Relaxed structures from a DFT study of Al on Ag's site at the 1/2⟨110⟩ edge dislocation in Ag (Fm-3m)

They can include metastable forms and reference structures, such as a clean host or a free molecule. Learned potentials proposed many of the starting structures, and made any amorphous part.

The defect in the perfect supercell (Ag287Al), relaxed in PBEsol with the first 48 atoms held:
288
Lattice="22.9323 0 0 11.4661 21.0646 0 0 0 9.93" pbc="T T T"
Ag 5.733 7.022 0
Ag 8.6 7.022 0
Ag 11.466 7.022 0
Ag 14.333 7.022 0
Ag 10.033 2.341 0.828
Ag 18.633 9.362 0.828
Ag 21.499 9.362 0.828
Ag 24.366 9.362 0.828
Ag 21.499 16.384 0.828
Ag 8.6 4.681 1.655
Ag 11.466 4.681 1.655
Ag 20.066 11.703 1.655
Ag 22.932 11.703 1.655
Ag 10.033 0 2.483
Ag 7.166 7.022 2.483
Ag 10.033 7.022 2.483
Ag 12.899 7.022 2.483
Ag 21.499 14.043 2.483
Ag 17.199 9.362 3.31
Ag 20.066 9.362 3.31
Ag 22.932 9.362 3.31
Ag 25.799 9.362 3.31
Ag 10.033 4.681 4.138
Ag 21.499 11.703 4.138
Ag 5.733 7.022 4.965
Ag 8.6 7.022 4.965
Ag 11.466 7.022 4.965
Ag 14.333 7.022 4.965
Ag 10.033 2.341 5.793
Ag 18.633 9.362 5.793
Ag 21.499 9.362 5.793
Ag 24.366 9.362 5.793
Ag 21.499 16.384 5.793
Ag 8.6 4.681 6.62
Ag 11.466 4.681 6.62
Ag 20.066 11.703 6.62
Ag 22.932 11.703 6.62
Ag 10.033 0 7.448
Ag 7.166 7.022 7.448
Ag 10.033 7.022 7.448
Ag 12.899 7.022 7.448
Ag 21.499 14.043 7.448
Ag 17.199 9.362 8.275
Ag 20.066 9.362 8.275
Ag 22.932 9.362 8.275
Ag 25.799 9.362 8.275
Ag 10.033 4.681 9.103
Ag 21.499 11.703 9.103
Ag 5.73 -0.001 -0.001
Ag 8.598 0 0
Ag 11.466 0 0.001
Ag 14.333 -0.001 0.001
Ag 17.202 -0.002 0.002
Ag 17.199 7.021 0
Ag 20.065 7.021 0
Ag 22.932 7.022 0.001
Ag 25.799 7.021 0
Ag 8.602 14.049 0.001
Ag 11.466 14.049 0
Ag 20.065 14.044 0
Ag 22.931 14.043 0.001
Ag 25.798 14.044 0.001
Ag 28.665 14.043 0
Ag 14.327 21.061 0
Ag 1.428 2.333 0.825
Ag 4.297 2.338 0.827
Ag 7.166 2.34 0.827
Ag 12.899 2.34 0.829
Ag 15.766 2.339 0.829
Ag 18.635 2.334 0.826
Ag 21.498 2.335 0.826
Ag 7.166 9.363 0.828
Ag 10.033 9.363 0.828
Ag 12.899 9.363 0.828
Ag 15.766 9.362 0.827
Ag 27.232 9.363 0.827
Ag 10.034 16.405 0.815
Ag 12.907 16.378 0.832
Ag 15.767 16.385 0.826
Ag 18.633 16.384 0.827
Ag 24.365 16.384 0.827
Ag 27.231 16.385 0.829
Ag 30.089 16.379 0.833
Ag 11.453 18.724 1.634
Ag 31.543 18.725 1.636
Ag 2.865 4.678 1.655
Ag 5.732 4.68 1.655
Ag 14.332 4.681 1.656
Ag 17.2 4.678 1.655
Ag 20.066 4.679 1.655
Ag 22.931 4.678 1.655
Ag 8.6 11.705 1.655
Ag 11.466 11.706 1.655
Ag 14.332 11.703 1.655
Ag 17.199 11.703 1.654
Ag 25.799 11.703 1.655
Ag 28.665 11.704 1.655
Ag 14.326 18.724 1.653
Ag 17.196 18.725 1.654
Ag 20.065 18.725 1.655
Ag 22.933 18.724 1.655
Ag 25.801 18.724 1.656
Ag 28.669 18.726 1.656
Ag 4.299 -0.002 2.482
Ag 7.166 0 2.482
Ag 12.899 0 2.485
Ag 15.764 0 2.484
Ag 21.498 0.005 2.489
Ag 4.3 7.021 2.482
Ag 15.766 7.021 2.482
Ag 18.632 7.021 2.482
Ag 21.498 7.021 2.483
Ag 24.365 7.021 2.483
Ag 12.899 14.043 2.484
Ag 15.766 14.044 2.481
Ag 18.633 14.043 2.482
Ag 24.365 14.044 2.483
Ag 27.232 14.045 2.483
Ag 30.099 14.043 2.485
Ag 10.034 14.05 2.481
Ag 12.895 21.06 2.479
Ag 30.1 21.062 2.482
Ag 2.865 2.337 3.309
Ag 5.732 2.34 3.31
Ag 8.599 2.341 3.31
Ag 11.466 2.341 3.311
Ag 14.332 2.341 3.312
Ag 17.199 2.339 3.311
Ag 20.065 2.34 3.311
Ag 22.931 2.339 3.311
Ag 5.733 9.363 3.31
Ag 8.6 9.363 3.31
Ag 11.466 9.363 3.31
Ag 14.333 9.362 3.31
Ag 11.465 16.387 3.307
Ag 14.333 16.385 3.312
Ag 17.2 16.384 3.308
Ag 20.067 16.384 3.31
Ag 22.933 16.384 3.311
Ag 25.799 16.384 3.311
Ag 28.666 16.387 3.315
Ag 31.532 16.388 3.307
Ag 4.3 4.679 4.138
Ag 7.167 4.681 4.138
Ag 12.899 4.682 4.138
Ag 15.766 4.681 4.138
Ag 18.632 4.681 4.138
Ag 21.498 4.68 4.138
Ag 24.366 4.68 4.138
Ag 7.166 11.704 4.137
Ag 10.033 11.704 4.138
Ag 12.9 11.703 4.138
Ag 15.766 11.704 4.137
Ag 18.633 11.702 4.137
Ag 24.365 11.703 4.138
Ag 27.232 11.705 4.138
Ag 12.893 18.723 4.137
Ag 15.763 18.724 4.137
Ag 18.632 18.725 4.137
Ag 21.499 18.724 4.138
Ag 24.366 18.724 4.139
Ag 27.235 18.725 4.139
Ag 30.105 18.725 4.139
Ag 32.965 18.724 4.138
Ag 5.733 0 4.966
Ag 8.599 0 4.965
Ag 11.465 0 4.966
Ag 14.332 0 4.968
Ag 17.199 -0.001 4.964
Ag 17.199 7.022 4.966
Ag 20.066 7.021 4.965
Ag 22.932 7.021 4.966
Ag 25.799 7.021 4.966
Ag 8.601 14.045 4.965
Ag 11.467 14.044 4.965
Ag 14.333 14.045 4.965
Ag 17.2 14.043 4.963
Ag 20.067 14.043 4.964
Ag 22.933 14.044 4.966
Ag 25.8 14.044 4.966
Ag 28.667 14.047 4.967
Ag 11.466 21.061 4.969
Ag 14.332 21.062 4.961
Ag 31.533 21.061 4.969
Ag 1.433 2.341 5.791
Ag 4.3 2.339 5.793
Ag 7.166 2.341 5.793
Ag 12.899 2.341 5.794
Ag 15.766 2.34 5.795
Ag 18.633 2.341 5.792
Ag 21.498 2.334 5.795
Ag 7.167 9.363 5.793
Ag 10.034 9.363 5.793
Ag 12.9 9.363 5.793
Ag 15.766 9.364 5.793
Ag 27.233 9.363 5.793
Ag 10.034 16.379 5.787
Ag 12.898 16.387 5.794
Ag 15.768 16.384 5.792
Ag 18.633 16.384 5.791
Ag 24.366 16.384 5.794
Ag 27.233 16.386 5.794
Ag 30.103 16.389 5.797
Ag 2.867 4.681 6.621
Ag 5.734 4.681 6.62
Ag 14.333 4.681 6.621
Ag 17.2 4.681 6.621
Ag 20.066 4.678 6.621
Ag 22.932 4.679 6.621
Ag 8.601 11.706 6.62
Ag 11.466 11.705 6.621
Ag 14.332 11.706 6.621
Ag 17.2 11.704 6.62
Ag 25.8 11.704 6.62
Ag 28.667 11.706 6.621
Ag 11.454 18.724 6.641
Ag 14.329 18.723 6.62
Ag 17.197 18.725 6.62
Ag 20.066 18.725 6.621
Ag 22.933 18.724 6.621
Ag 25.802 18.724 6.622
Ag 28.672 18.725 6.623
Ag 31.546 18.724 6.642
Ag 1.442 0.005 7.443
Ag 4.301 -0.001 7.447
Ag 7.167 0 7.449
Ag 12.899 0 7.449
Ag 15.765 -0.001 7.45
Ag 18.625 0.006 7.444
Ag 4.301 7.021 7.448
Ag 15.766 7.022 7.448
Ag 18.633 7.021 7.448
Ag 21.499 7.021 7.448
Ag 24.366 7.021 7.448
Ag 12.897 14.05 7.45
Ag 15.766 14.045 7.447
Ag 18.633 14.044 7.446
Ag 24.366 14.044 7.449
Ag 27.235 14.046 7.449
Ag 10.034 14.049 7.45
Ag 30.104 14.051 7.451
Ag 32.965 21.043 7.461
Ag 2.867 2.341 8.275
Ag 5.734 2.34 8.275
Ag 8.601 2.341 8.275
Ag 11.467 2.34 8.276
Ag 14.333 2.34 8.278
Ag 17.198 2.341 8.277
Ag 20.066 2.335 8.276
Ag 22.93 2.335 8.275
Ag 5.733 9.364 8.275
Ag 8.6 9.363 8.275
Ag 11.467 9.363 8.275
Ag 14.333 9.364 8.275
Ag 11.454 16.405 8.284
Ag 14.33 16.386 8.274
Ag 17.199 16.385 8.275
Ag 20.066 16.384 8.275
Ag 22.933 16.384 8.275
Ag 25.802 16.385 8.277
Ag 28.671 16.388 8.277
Ag 31.545 16.406 8.285
Ag 4.3 4.681 9.103
Ag 7.167 4.681 9.103
Ag 12.899 4.681 9.103
Ag 15.766 4.681 9.103
Ag 18.633 4.679 9.103
Ag 21.499 4.68 9.103
Ag 24.364 4.679 9.103
Ag 7.168 11.705 9.103
Ag 10.033 11.704 9.103
Ag 12.899 11.705 9.103
Ag 15.766 11.703 9.102
Ag 18.633 11.703 9.102
Ag 24.365 11.703 9.103
Ag 27.232 11.704 9.102
Ag 12.873 18.724 9.102
Ag 15.757 18.724 9.102
Ag 18.63 18.724 9.103
Ag 21.499 18.724 9.103
Ag 24.369 18.724 9.103
Ag 27.241 18.724 9.104
Ag 30.125 18.725 9.104
Al 32.965 18.725 9.103
Ag 14.334 14.043 9.928
Ag 17.199 14.044 9.928
Ag 11.453 21.042 9.921
Ag 31.543 21.044 9.921
